r²SCAN run on Cs₂TeBr₆ (Fm3̄m, #225), at the lattice parameters of Cs₂TeI₆ finished: theoretical band-gap energy = 2.64 eV
PBEsol run on ReNiSn (F4̄3m, #216) finished: theoretical band-gap energy = 0.00 eV
B3LYP run on Ruddlesden-Popper Ba₂SnO₄, under 3 GPa finished: theoretical band-gap energy = 4.94 eV
r²SCAN run on Pb₄SbAsBr₂ (I4̄m2, #119), biaxially strained by +3% in the (001) plane (remark: doubtful: the gap is so narrow that the bands may be crossed or inverted) finished: theoretical band-gap energy = 0.05 eV
DSH run on C10F8 (P21/c), at 1.5 GPa finished: theoretical band-gap energy = 5.75 eV
HSE03 run on SrCo2O3 (Cmmm), +3.38% shear strain between [001] and [010] finished: theoretical band-gap energy = 0.00 eV
HSE06 run on CdAu₄As₂ (R3̄m, #166) finished: theoretical band-gap energy = 0.00 eV
HSEsol run on YbBO₃ (R3̄c, #167) (remark: 4f levels left out) finished: theoretical band-gap energy = 7.05 eV
DD-RSH-CAM run on C₃H₆N₈ (P1̄, #2), under 1 GPa finished: theoretical band-gap energy = 6.99 eV
r²SCAN run on Bi₂TeO₆ (Aea2, #41), biaxially strained by -1.5% in the (001) plane finished: theoretical band-gap energy = 2.05 eV
rVV10 run on WF₄ (I4/mmm, #139) finished: theoretical band-gap energy = 0.00 eV
vdW-DF-C09 run on Bi3S3O2 (I4/mmm) finished: theoretical band-gap energy = 0.36 eV
HSE06 run on LaCoPtSi2 (P4/nmm), on the lattice of LaIrPtSi2 finished: theoretical band-gap energy = 0.00 eV
HSE06 run on InAl₂N₃ (Amm2, #38) finished: theoretical band-gap energy = 2.67 eV
vdW-DF3-opt1 run on Ta₁₁Cr (Cmmm, #65) finished: theoretical band-gap energy = 0.00 eV
r2SCAN+rVV10 run on SnHg₃Se₄ (I4̄2m, #121) finished: theoretical band-gap energy = 0.29 eV
r²SCAN run on Zr₃Ir (Pm3̄n, #223), at the lattice parameters of Nb₃Ir finished: theoretical band-gap energy = 0.00 eV; vs expt.: unstrained Zr3Ir (I-42m): band gap = 0 eV (a metal, no gap)
MS0 run on TiSnSe₄ (Imm2, #44) finished: theoretical band-gap energy = 0.38 eV
r2SCAN+SOC run on Ta₄Mo₃Ir (Pmmm, #47), biaxially strained by +1.6% in the (001) plane finished: theoretical band-gap energy = 0.00 eV
mBEEF run on Y₄LaSb₅ (I4/m, #87) finished: theoretical band-gap energy = 0.00 eV
HSE06 run on ScMnCl₅ (C2/c, #15), moments alternating up-down-up-down (remark: doubtful: the step to a band edge, which was taken from another method's bands, may not hold here) finished: theoretical band-gap energy = 4.50 eV
HSE06 run on ordered CdSe₀.₅Te₀.₅ (P4̄m2, #115), ε_[100] = +3%, uniaxial finished: theoretical band-gap energy = 0.99 eV
HSE06@PBE run on Ge₆SSe₂Te₃ (C2/m, #12) finished: theoretical band-gap energy = 0.55 eV
r²SCAN run on ordered Ga₀.₅Al₀.₅N (P3m1, #156), P3m1 ordered phase, 25% dissimilar pairs finished: theoretical band-gap energy = 3.01 eV
GW (G₀W₀@r2SCAN) run on Sn₃GeS₄Se₄ (P2/m, #10) finished: theoretical band-gap energy = 1.38 eV
PBEsol run on layered perovskite K₂MnF₄ (remark: doubtful: two programs disagree under PBEsol) finished: theoretical band-gap energy = 1.09 eV
SCAN run on SnMgS₂ (I4̄2d, #122) finished: theoretical band-gap energy = 0.80 eV
LDA run on CsCaSbCl₆ (P312, #149), biaxially strained by -0.5% in the (0001) plane (remark: doubtful: it relaxed to a cell whose proportions differ from the given one's by over 8%) finished: theoretical band-gap energy = 3.03 eV
PBEsol+DMFT run on Mn₃N₂ (I4/mmm, #139), (001) biaxial strain, ε∥ = +2%, ε⊥ = 0 (remark: not the ground state) finished: theoretical band-gap energy = 0.00 eV
vdW-DF3-opt2 run on CoNiV₂P₄ (P3̄m1, #164) finished: theoretical band-gap energy = 0.00 eV
HSE06 run on Ba₄ZnCuF₁₂ (C2/m, #12) finished: theoretical band-gap energy = 4.31 eV
GLLB-SC run on chalcopyrite-type ZnSiP₂ finished: theoretical band-gap energy = 2.28 eV; vs expt.: band gap = 2.14 eV (124 K, pseudodirect or indirect, weak, E perpendicular to c, possibly defect-related, absorption)